When AlCoCu2 [P4mm] is calculated with MACE-MPA-0 (machine-learned potential), the G_VRH is 52.30 GPa, the Young's modulus (Voigt–Reuss–Hill average) is 140.8 GPa, the second-order elastic constant C11 is 166.7 GPa, the second-order elastic constant C12 is 147.3 GPa, the second-order elastic constant C13 is 135.1 GPa and the second-order elastic constant C33 is 207.4 GPa.

We ran PET-OMAD-S (machine-learned potential) on LaPd2Ga2 [I4/mmm, tetragonal] (remark: doubtful: it relaxed to a cell whose proportions differ from the given one's by over 8%) and found that its bulk modulus is 93 GPa.

We ran PET-OMAD-S (machine-learned potential) on L21 YPd2In and found that its V/N is 18.7 Å³/atom.

We ran RPBE on Hf2ZrTaN4 [I-4m2, tetragonal] and found that its theoretical band-gap energy is 0.00 eV.

We ran PBEsol on SrAuSb [P63/mmc] (on the lattice of BaAuSb) and found that its mean NN distance is 3.022 Å and its ⟨dNN⟩ (Sr site, 12-fold coordination) is 3.582 Å.

When NiAgAl [I4mm, tetragonal] is calculated with PBEsol, the V/N is 13.6 Å³/atom.

We ran r2SCAN on niobium carbide [Cmcm, orthorhombic] and found that its formation energy from the elements is -0.33 eV per atom. In experiments on NbC (cubic, Fm-3m), the formation enthalpy is -141.4 kJ/mol, or -0.7328 eV/atom (298 K).

We ran PET-OMAD-S (machine-learned potential) on TiAl3-type TaGa3 and found that its bulk modulus is 132 GPa.